When In6AlP6Sb (space group R3m) is calculated with B1WC, the calculated largest energy gap near the Fermi level is 0.330 eV and the calculated electronic gap between occupied and empty levels is 0.330 eV.